DFT results

Within RPBE, InSc2N3 (#164) is found to have a calculated direct band gap of 2.161 eV. Within GLLB-SC, BaAl2ZrO6 (R32) (at 6 GPa) is found to have a calculated direct band gap of 5.584 eV. zinc-blende SnC was studied in DFT (PBEsol), where its calculated direct band gap equals 0.795 eV. Mg2SSe (#115) was studied in GW (G0W0@LDA), where its calculated direct band gap equals 4.090 eV.